Relaxed structures from a DFT study of P on As's site at the As core of the 90° Shockley partial in GaAs (F-43m)

They can include metastable forms and reference structures, such as a clean host or a free molecule. Learned potentials proposed many of the starting structures, and made any amorphous part.

The defect in the dipole's cell (As287Ga288P, charge -2), relaxed in r2SCAN:
576
Lattice="19.6274 -19.6999 0.0151 21.968 19.6999 -0.0305 0 0 16.0337" pbc="T T T"
Ga 22.717 -15.994 0.011
As 22.621 -13.536 0.01
Ga 17.993 -12.712 0.011
Ga 24.902 -12.672 0.004
As 10.973 -10.266 0.017
As 17.965 -10.252 0.01
As 24.877 -10.23 0.005
Ga 20.285 -9.434 0.009
As 20.321 -6.977 0.012
As 27.202 -6.981 0.007
Ga 29.506 -6.183 0.022
Ga 8.594 -6.117 0.015
Ga 15.699 -6.143 0.004
Ga 22.639 -6.15 0.009
As 8.502 -3.659 0.017
As 15.828 -3.686 0.001
As 22.762 -3.696 0.011
As 29.547 -3.742 0.005
Ga 3.81 -2.865 0.012
Ga 18.189 -2.872 0.008
Ga 25.082 -2.859 -0.005
As 18.526 -0.428 0.008
As 25.382 -0.417 0
Ga 1.119 0.416 0.024
Ga 20.848 0.418 -0.004
As 28.134 2.807 -0.005
As 35.436 2.817 -0.004
As 21.139 2.867 0.005
As 14.356 3.003 -0.005
Ga 30.541 3.564 0.046
Ga 16.641 3.749 0.005
Ga 23.475 3.698 0.003
Ga 37.74 3.706 -0.018
As 30.588 6.071 0.015
As 16.71 6.183 0.006
As 23.582 6.157 0.003
Ga 32.921 6.936 -0.012
Ga 19.004 6.991 0
Ga 25.913 6.973 0.006
As 19.022 9.437 -0.002
As 25.945 9.436 -0.002
Ga 14.428 10.214 0.017
Ga 21.32 10.263 -0.008
Ga 28.273 10.256 0.004
As 14.403 12.648 0.046
As 21.28 12.718 -0.016
As 28.246 12.723 -0.01
Ga 16.685 13.472 -0.018
Ga 23.582 13.542 -0.016
As 23.475 15.997 -0.026
Ga 18.843 16.796 -0.025
As 3.458 -0.413 0.08
Ga 7.909 0.402 0.059
Ga 31.856 -3.032 0.169
Ga 13.884 0.621 0.275
As 32.372 -0.64 0.624
Ga 11.641 0.613 1.308
As 34.678 -0.609 1.708
Ga 12.175 -6.052 1.944
As 12.239 -3.568 1.855
As 28.707 -0.456 1.947
As 10.966 2.936 1.899
Ga 8.701 7.019 1.949
As 16.979 -16.818 2.005
Ga 19.28 -15.986 2.015
As 19.166 -13.533 2.012
As 26.043 -13.502 1.992
Ga 14.459 -12.753 2.012
Ga 21.471 -12.713 2.012
As 14.46 -10.267 2.008
As 21.437 -10.259 2.011
As 28.304 -10.252 1.993
Ga 30.614 -9.498 2.003
Ga 9.813 -9.395 2.024
Ga 16.794 -9.437 2.016
Ga 23.739 -9.427 2.012
As 30.605 -7.077 2.009
As 16.836 -6.968 2.023
As 23.768 -6.978 2.013
As 9.826 -6.9 2.015
Ga 19.174 -6.155 2.019
Ga 26.075 -6.163 2.007
As 5.026 -3.669 2.025
As 19.301 -3.696 2.027
As 26.163 -3.712 2.006
Ga 35.095 -3.02 1.981
Ga 21.64 -2.862 2.014
Ga 28.469 -2.913 2.01
Ga 14.683 -2.809 1.985
As 21.922 -0.411 2.023
Ga 17.496 0.407 2.04
Ga 24.261 0.427 1.989
Ga 39.302 0.43 1.976
As 4.235 2.873 2.001
As 17.714 2.864 2.009
As 24.619 2.872 2.01
Ga 34.135 3.557 1.99
Ga 20.018 3.694 2.013
Ga 27 3.663 2.004
Ga 6.489 3.757 1.963
Ga 13.208 3.826 1.972
As 27.079 6.137 2.009
As 34.089 6.065 1.987
As 13.265 6.246 2.001
As 20.127 6.151 2.006
Ga 29.432 6.929 2.024
Ga 15.574 6.984 2.009
Ga 22.437 6.983 2.006
As 15.58 9.417 2.015
As 22.471 9.443 2
As 29.46 9.423 2.007
Ga 17.87 10.241 2.003
Ga 24.786 10.27 2.001
As 17.833 12.686 1.996
As 24.761 12.732 1.993
Ga 20.117 13.521 1.991
Ga 27.079 13.569 1.997
As 20.009 15.973 1.975
Ga 22.286 16.814 1.977
As 21.982 19.272 1.99
Ga 32.893 -6.301 2.096
Ga 7.345 -2.79 2.064
As 15.205 -0.399 2.067
Ga 4.653 0.425 2.068
As 31.686 2.746 2.1
As 32.852 -3.878 2.196
As 7.036 -0.335 2.206
Ga 30.982 0.361 2.366
As 11.753 -0.359 3.638
Ga 35.698 0.401 3.833
Ga 11.191 -2.749 3.916
As 38.09 -0.43 3.901
Ga 27.643 0.386 3.943
Ga 9.854 3.807 3.929
As 9.843 6.238 3.946
As 20.436 -16.824 4.018
Ga 22.727 -15.994 4.023
As 15.669 -13.547 4.012
As 22.615 -13.543 4.017
Ga 17.991 -12.721 4.015
Ga 24.906 -12.718 4.012
As 10.977 -10.266 4.023
As 17.967 -10.261 4.015
As 24.863 -10.272 4.013
Ga 27.159 -9.471 4.003
Ga 13.299 -9.392 4.005
Ga 20.286 -9.441 4.016
As 20.326 -6.984 4.017
As 27.156 -7.041 4.012
As 13.321 -6.901 3.985
Ga 29.466 -6.325 4.013
Ga 22.641 -6.152 4.015
Ga 15.678 -6.111 4.026
Ga 8.672 -6.003 4.026
As 29.448 -3.915 4.005
As 36.234 -3.764 4.005
As 22.759 -3.698 4.017
As 15.775 -3.644 4.038
As 8.699 -3.493 4.032
Ga 3.785 -2.877 4.018
Ga 18.16 -2.853 4.031
Ga 25.075 -2.872 4.01
As 3.452 -0.421 4.022
As 25.331 -0.42 4.007
Ga 1.135 0.421 4.002
As 28.139 2.821 4.034
As 35.409 2.847 3.976
As 14.279 2.874 3.962
As 21.146 2.87 4.019
As 7.571 3.001 3.993
Ga 16.579 3.678 4.007
Ga 23.48 3.704 4.013
Ga 37.743 3.692 3.97
As 16.681 6.131 4.009
As 23.591 6.166 4.01
Ga 32.932 6.936 4
Ga 12.135 7.023 4.006
Ga 18.98 6.959 4.009
Ga 25.925 6.986 4.008
As 12.127 9.447 4.012
As 19.01 9.411 4.004
As 25.967 9.458 4.003
Ga 14.44 10.191 4.029
Ga 21.308 10.248 4.004
Ga 28.3 10.299 4.002
As 21.273 12.703 3.996
As 28.306 12.785 3.995
Ga 16.687 13.487 4.004
Ga 23.573 13.531 3.994
As 23.458 15.985 3.985
Ga 18.85 16.817 3.968
As 18.5 -0.409 4.096
Ga 14.051 0.399 4.055
Ga 20.842 0.419 4.054
Ga 30.565 3.592 4.103
As 30.59 6.087 4.056
As 14.426 12.615 4.056
Ga 31.667 -3.052 4.196
Ga 8.072 0.612 4.293
As 31.142 -0.647 4.691
Ga 10.309 0.604 5.333
As 28.874 -0.617 5.8
As 34.805 -0.48 5.88
Ga 39.241 0.414 5.929
As 10.937 2.928 5.911
As 16.951 -16.828 6.012
Ga 19.262 -16 6.02
As 19.155 -13.542 6.023
As 26.041 -13.5 6.03
Ga 14.501 -12.708 6.017
Ga 21.463 -12.723 6.023
As 21.429 -10.266 6.023
As 28.306 -10.255 6.008
As 14.481 -10.237 6.006
Ga 30.609 -9.475 6.034
Ga 9.815 -9.396 6.027
Ga 16.812 -9.425 6.019
Ga 23.731 -9.438 6.016
As 16.854 -6.965 6.015
As 23.756 -6.99 6.022
As 30.6 -7.05 6.04
As 9.826 -6.903 6.028
Ga 19.189 -6.152 6.022
Ga 26.064 -6.194 6.021
Ga 12.173 -6.053 6.01
As 5.001 -3.7 6.014
As 19.321 -3.698 6.022
As 26.13 -3.749 6.024
As 12.227 -3.565 6.009
Ga 28.434 -3.02 6.005
Ga 21.661 -2.865 6.029
Ga 35.076 -2.942 5.992
Ga 7.306 -2.811 6.015
As 21.979 -0.417 6.039
Ga 24.301 0.432 6.032
As 4.231 2.879 6.016
As 17.691 2.863 6.021
As 24.617 2.88 6.023
Ga 13.227 3.721 5.977
Ga 20.01 3.685 6.019
Ga 26.98 3.686 6.016
Ga 34.226 3.676 6.022
Ga 6.494 3.76 6.023
As 20.12 6.146 6.016
As 34.149 6.145 6.003
As 13.251 6.171 5.999
As 27.075 6.153 6.018
Ga 15.556 6.95 6.014
Ga 8.705 7.009 5.968
Ga 22.433 6.974 6.013
Ga 29.419 6.969 6.034
As 15.579 9.385 6.024
As 22.468 9.433 6.009
As 29.454 9.449 6.014
Ga 17.867 10.224 6.007
Ga 24.784 10.256 6.006
As 17.838 12.67 5.999
As 24.751 12.715 5.998
Ga 20.115 13.53 5.995
Ga 27.066 13.545 5.994
As 20.004 15.987 5.981
Ga 22.285 16.826 5.986
As 21.975 19.285 5.966
Ga 32.902 -6.297 6.066
As 32.868 -3.871 6.12
Ga 14.639 -2.78 6.065
As 6.754 -0.4 6.098
Ga 4.475 0.416 6.058
Ga 17.316 0.418 6.092
As 31.902 2.811 6.11
As 14.922 -0.329 6.209
Ga 32.561 0.416 6.347
As 10.199 -0.385 7.641
Ga 10.813 -2.774 7.916
Ga 35.901 0.358 7.89
Ga 9.869 3.778 7.931
As 20.425 -16.826 8.028
Ga 22.715 -15.995 8.029
As 15.673 -13.538 8.026
As 22.619 -13.537 8.028
Ga 17.993 -12.714 8.03
Ga 24.901 -12.674 8.021
As 10.979 -10.255 8.035
As 17.967 -10.251 8.028
As 24.876 -10.231 8.023
Ga 13.311 -9.418 8.015
Ga 20.288 -9.433 8.029
Ga 27.18 -9.426 8.012
As 20.328 -6.974 8.032
As 27.201 -6.982 8.027
As 13.354 -6.943 7.993
Ga 29.509 -6.192 8.044
Ga 8.595 -6.117 8.034
Ga 15.703 -6.139 8.023
Ga 22.648 -6.147 8.032
As 36.22 -3.786 7.99
As 8.502 -3.659 8.035
As 15.833 -3.683 8.02
As 22.781 -3.689 8.038
Ga 3.808 -2.865 8.029
Ga 18.196 -2.868 8.031
Ga 25.111 -2.861 8.041
As 18.539 -0.424 8.034
As 25.506 -0.42 7.97
As 38.219 -0.438 7.966
Ga 1.107 0.415 8.037
Ga 20.867 0.417 8.032
Ga 27.907 0.398 7.974
As 28.186 2.846 7.996
As 35.433 2.81 8.005
As 7.626 2.883 8.003
As 21.142 2.868 8.026
As 14.355 3.004 8.014
Ga 23.478 3.699 8.029
Ga 37.738 3.698 8.001
Ga 16.639 3.751 8.025
As 30.597 6.107 8.026
As 9.836 6.212 7.968
As 16.708 6.185 8.025
As 23.583 6.158 8.022
Ga 12.131 6.997 8.002
Ga 19.002 6.993 8.019
Ga 25.916 6.968 8.026
Ga 32.936 6.951 8.011
As 12.123 9.429 8.018
As 19.021 9.439 8.017
As 25.947 9.433 8.016
Ga 14.434 10.186 8.025
Ga 21.319 10.266 8.011
Ga 28.272 10.258 8.022
As 14.417 12.611 8.043
As 21.279 12.72 8.003
As 28.246 12.724 8.008
Ga 16.685 13.473 7.995
Ga 23.581 13.544 8.002
As 23.473 15.999 7.992
Ga 18.842 16.8 7.988
As 29.556 -3.744 8.054
As 3.45 -0.414 8.095
Ga 7.909 0.401 8.078
Ga 30.589 3.619 8.07
Ga 31.874 -3.03 8.173
Ga 13.881 0.622 8.295
As 32.396 -0.634 8.561
Ga 11.639 0.614 9.326
As 34.683 -0.61 9.77
As 12.239 -3.568 9.872
As 10.965 2.936 9.917
As 16.97 -16.823 10.027
Ga 19.272 -15.988 10.033
As 19.165 -13.534 10.032
As 26.043 -13.498 10.011
Ga 14.46 -12.753 10.032
Ga 21.471 -12.711 10.031
As 14.464 -10.266 10.026
As 21.442 -10.256 10.03
As 28.301 -10.246 10.014
Ga 30.601 -9.47 10.036
Ga 9.816 -9.394 10.044
Ga 16.797 -9.434 10.035
Ga 23.744 -9.421 10.032
As 16.842 -6.965 10.041
As 23.778 -6.971 10.034
As 9.828 -6.899 10.033
Ga 19.181 -6.15 10.038
Ga 26.085 -6.15 10.034
Ga 12.177 -6.051 9.962
As 5.024 -3.669 10.042
As 19.315 -3.691 10.045
As 26.206 -3.7 10.048
Ga 35.077 -3.025 10.007
Ga 21.659 -2.855 10.04
Ga 14.683 -2.808 10.002
As 21.998 -0.409 10.031
Ga 24.377 0.414 10.014
Ga 39.275 0.422 9.99
As 4.235 2.875 10.018
As 17.714 2.867 10.028
As 24.643 2.868 10.022
Ga 34.132 3.55 10.01
Ga 20.019 3.698 10.031
Ga 27.021 3.651 10.039
Ga 6.488 3.76 9.981
Ga 13.207 3.826 9.991
As 27.09 6.129 10.022
As 34.096 6.062 10.005
As 13.266 6.245 10.023
As 20.126 6.154 10.023
Ga 29.438 6.936 10.048
Ga 8.699 7.024 9.969
Ga 15.573 6.987 10.03
Ga 22.437 6.985 10.025
As 15.579 9.42 10.038
As 22.471 9.444 10.018
As 29.461 9.428 10.025
Ga 17.867 10.247 10.021
Ga 24.787 10.27 10.018
As 17.827 12.692 10.015
As 24.76 12.732 10.01
Ga 20.111 13.527 10.007
Ga 27.078 13.569 10.015
As 20.001 15.977 9.993
Ga 22.279 16.816 9.993
As 21.964 19.274 9.998
As 30.589 -7.042 10.055
Ga 32.901 -6.342 10.075
Ga 28.535 -2.928 10.108
Ga 7.344 -2.79 10.081
As 28.794 -0.469 10.053
As 15.205 -0.398 10.082
Ga 4.648 0.426 10.084
Ga 17.496 0.409 10.057
As 31.691 2.77 10.099
As 32.86 -3.949 10.167
As 7.032 -0.335 10.222
Ga 31.065 0.369 10.318
As 11.751 -0.36 11.654
Ga 11.19 -2.749 11.932
As 38.105 -0.428 11.942
Ga 35.694 0.365 11.899
Ga 9.854 3.81 11.946
As 20.436 -16.821 12.035
Ga 22.728 -15.987 12.04
As 15.666 -13.556 12.031
As 22.622 -13.533 12.035
Ga 17.987 -12.724 12.033
Ga 24.914 -12.699 12.029
As 10.979 -10.27 12.041
As 17.968 -10.262 12.033
As 24.882 -10.248 12.032
Ga 13.299 -9.393 12.022
Ga 20.288 -9.439 12.034
Ga 27.179 -9.427 12.023
As 20.333 -6.981 12.035
As 27.196 -6.986 12.036
As 13.321 -6.901 12.001
Ga 15.678 -6.111 12.042
Ga 22.649 -6.144 12.037
Ga 29.483 -6.147 12.047
Ga 8.672 -6.003 12.043
As 36.223 -3.754 12.033
As 22.781 -3.692 12.038
As 8.698 -3.494 12.048
Ga 3.781 -2.877 12.034
Ga 18.161 -2.851 12.043
As 3.445 -0.42 12.035
As 25.436 -0.417 12.046
Ga 1.126 0.422 12.013
As 35.392 2.823 12.002
As 14.281 2.872 11.978
As 21.154 2.869 12.029
As 7.571 3.003 12.01
Ga 16.578 3.683 12.024
Ga 23.492 3.696 12.028
Ga 37.72 3.679 11.992
As 16.68 6.137 12.031
As 9.844 6.241 11.963
As 23.596 6.161 12.022
Ga 32.934 6.93 12.02
Ga 12.133 7.031 12.023
Ga 18.98 6.963 12.026
Ga 25.93 6.981 12.022
As 19.008 9.415 12.021
As 12.127 9.457 12.029
As 25.969 9.454 12.016
Ga 21.307 10.251 12.021
Ga 28.301 10.296 12.022
As 21.269 12.706 12.012
As 28.305 12.783 12.013
Ga 16.678 13.5 12.023
Ga 23.569 13.533 12.01
As 23.454 15.987 12
Ga 18.842 16.824 11.989
P 29.507 -3.791 12.071
As 15.776 -3.644 12.052
Ga 31.71 -3.016 12.132
Ga 25.105 -2.859 12.053
As 32.258 -0.684 12.084
As 18.515 -0.408 12.1
Ga 14.049 0.398 12.069
Ga 20.865 0.417 12.05
As 28.153 2.818 12.064
Ga 30.559 3.587 12.12
As 30.595 6.085 12.073
Ga 14.439 10.207 12.051
As 14.416 12.629 12.075
Ga 27.808 0.353 12.155
Ga 8.071 0.614 12.308
Ga 10.308 0.605 13.348
As 10.938 2.929 13.926
As 16.95 -16.83 14.03
Ga 19.259 -15.999 14.036
As 19.158 -13.54 14.039
As 26.044 -13.494 14.046
Ga 14.485 -12.724 14.032
Ga 21.466 -12.717 14.04
As 21.436 -10.26 14.04
As 14.475 -10.249 14.022
As 28.31 -10.243 14.024
Ga 9.814 -9.4 14.043
Ga 16.806 -9.432 14.034
Ga 23.739 -9.423 14.033
Ga 30.605 -9.442 14.037
As 16.85 -6.97 14.031
As 23.774 -6.973 14.041
As 30.599 -7.011 14.044
As 9.826 -6.905 14.044
Ga 19.185 -6.155 14.036
Ga 12.172 -6.055 14.025
Ga 26.081 -6.149 14.039
As 4.999 -3.7 14.029
As 19.315 -3.7 14.033
As 26.206 -3.708 14.046
As 12.226 -3.566 14.025
Ga 21.654 -2.866 14.036
Ga 35.071 -2.905 14.021
Ga 7.305 -2.81 14.031
Ga 28.504 -2.832 14.002
As 34.813 -0.458 13.991
As 21.973 -0.419 14.042
Ga 24.298 0.422 14.028
Ga 39.262 0.411 13.954
As 4.232 2.881 14.032
As 17.693 2.862 14.034
As 24.621 2.874 14.037
Ga 34.188 3.629 14.04
Ga 13.229 3.72 13.991
Ga 20.013 3.684 14.029
Ga 26.987 3.691 14.042
Ga 6.495 3.764 14.038
As 20.122 6.145 14.029
As 34.134 6.113 14.023
As 13.254 6.169 14.01
As 27.074 6.157 14.035
Ga 8.708 7.018 13.983
Ga 15.554 6.961 14.035
Ga 22.436 6.972 14.026
As 15.574 9.401 14.05
As 22.468 9.432 14.022
As 29.455 9.442 14.033
Ga 17.866 10.228 14.024
Ga 24.784 10.255 14.02
As 17.833 12.672 14.015
As 24.75 12.715 14.012
Ga 20.111 13.531 14.013
Ga 27.066 13.545 14.01
As 20.002 15.986 13.998
Ga 22.283 16.825 14.004
As 21.99 19.286 13.99
Ga 32.9 -6.256 14.092
As 32.854 -3.836 14.126
Ga 14.638 -2.781 14.079
As 29.088 -0.475 14.052
As 6.752 -0.399 14.112
Ga 4.472 0.417 14.071
Ga 17.319 0.417 14.096
As 31.854 2.756 14.122
Ga 29.422 6.958 14.054
As 14.924 -0.331 14.22
Ga 32.377 0.312 14.271
As 10.199 -0.385 15.657
Ga 10.813 -2.774 15.932
Ga 27.746 0.342 15.879
Ga 35.963 0.386 15.914
Ga 9.87 3.779 15.946
As 20.428 -16.825 16.043
As 15.672 -13.535 16.041
Ga 13.305 -9.425 16.029
Ga 27.18 -9.423 16.028
As 13.35 -6.949 16.008
As 36.222 -3.792 16.002
As 38.256 -0.439 16.003
As 7.627 2.884 16.018
As 9.838 6.214 15.981
Ga 12.134 6.998 16.008
As 12.127 9.43 16.013
